Simulation summary

* bilayer of WSSe (S-W-Se from the bottom) on WSSe (Se-W-S from the bottom) in AbA BaB stacking, atomic planes listed from the bottom, A/B/C for anions and a/b/c for cations: rev-vdW-DF2 (remark: not checked against measurements) interlayer shear mode of rigid layers 15.8 cm-1, interlayer breathing mode of rigid layers 29.2 cm-1
* parallel bilayer SnS<sub>2</sub> with AbC BcA stacking, atomic planes listed from the bottom, A/B/C for anions and a/b/c for cations: rev-vdW-DF2 (remark: not checked against measurements) interlayer shear mode of rigid layers 16.7 cm-1, interlayer breathing mode of rigid layers 31.9 cm-1